Computed values

| Crystal | Functional | Work of separation [J/m^2] | Shortest interatomic distance across the interface [Å] | Dipole-induced potential shift at the interface [eV] |
|---|---|---|---|---|
| P42/nmc HfO2(100) on P42/mnm MgH2(110) | r²SCAN+rVV10 | 1.32 | 1.91 | -1.18 |
| film of tetragonal SnF4 (001) on cubic AlAs (110), lattice match 2 | r²SCAN+rVV10 | 1.01 | 1.67 | 1.86 |